Calculated properties

With r2SCAN, we obtain for Tb3P2Se in P-3m1 a calculated density of 7.28 g/cm3, a formation energy with respect to competing phases of -7 meV per atom and a density of states at the Fermi energy of 0.20 per eV per atom.